{"formula": "hydroxylated monoclinic HfO₂ (001) facet with 7.6 μ-OH groups per nm²", "case": "F atom (bonded to Mo, and to Hf of the surface) of intact adsorbed MoF6, surface coverage 0.95 nm⁻²", "xc": "r2SCAN ΔSCF on r2SCAN+rVV10 geometries", "remark": "its lab check passed, but had no case like this; at best metastable, as a reacted form is lower", "BE(F 1s) relative to E_vac of the surface prior to adsorption (single-line experimental calibration) [eV]": 690.04}